- Au (Fm-3m), gold vacancy adjacent to the boron interstitial: r2SCAN (remark: not checked against measurements) formation energy relative to the most stable B site 0.33 eV